Simulation summary

When Mn on Ga's site next to interstitial Be in wurtzite GaN in P63mc (charge +2, spin 2, about Cs symmetry, nucleus: Mn with 4 N at 1.93 to 2.21 Å, part of the defect and with the most spin) is calculated with PBEsol on HSE06 geometries (remark: transition-metal guests' couplings missed their lab check; the orbital term is left out, and may be large), the isotropic ⁵⁵Mn hyperfine coupling a is -68.9 MHz and the axial ⁵⁵Mn hyperfine coupling b (A∥ = a + 2b) is -19.9 MHz.